{"formula": "FeNi5", "sg": "No. 189", "xc": "DFT-r2SCAN", "incompressibility [GPa]": 214}
{"formula": "FePt6Pd", "sg": "Pmm2", "xc": "DFT-PBEsol", "volume [Å³ per atom]": 15}
{"formula": "Ba2Cu2PAs", "sg": "No. 187", "case": "+3% (10-10) biaxial strain", "xc": "WC+SOC", "electronic DOS in a window of about ±0.2 eV centered on the Fermi energy [states/eV per atom]": 0.183}
{"formula": "MoIr3Pt4", "sg": "No. 139", "xc": "PET-OMat-S (machine-learned potential)", "heat of formation [eV per atom]": -0.1}